DFT results

1. the aqueous cleavage of the Si-O bond of SiH(OH)2-OSiH3 (a cluster model of hydrogen silsesquioxane) by HF with H3O⁺, 3 further explicit waters, etchant at 1 mol/L, its parts already together, associative path: ωB97M-V/SMD//B3LYP-D4 (remark: this method missed its lab check; in ωB97M-V/SMD it lies below a neighboring minimum, so is no barrier from that side) ΔG(separated reactants → Si-O cleavage TS3) at 25 °C 32.8 kJ/mol
2. the aqueous cleavage of the Si-N bond of SiH(OH)2-NHSiH3 (a cluster model of silicon nitride) by OH⁻, 3 further explicit waters, etchant at 1 mol/L, associative path: ωB97M-V/C-PCM//B3LYP-D4 (remark: this method missed its lab check; in ωB97M-V/SMD it lies below a neighboring minimum, so is no barrier from that side) ΔG(separated reactants → Si-N cleavage TS3) at 25 °C 31.8 kJ/mol